| compound | space group | system | theory | remark | result |
|---|---|---|---|---|---|
| rhombohedral BaAuZnIn | R3m | cadmium dopant on an indium site, site fraction 1/8 | r2SCAN meta-GGA | - | N(E) within ~0.4 eV of EF 0.608 states/eV per atom |
| orthorhombic La₂Ir₂Ni | Immm | (100) surface, 4.3 Å thick film | HSE06 hybrid DFT | - | electron work function 2.54 eV |
| orthorhombic Zr₂Ti₃N₅ | Immm | - | r2SCAN meta-GGA | - | calculated electronic band gap 0.00 eV |
| Y3AuZn2 | P-3m1 | (11-20) surface, 10.0 Å film | mBEEF | doubtful: it includes the strain energy of another functional's geometry | surface energy σ 1.05 J m⁻² |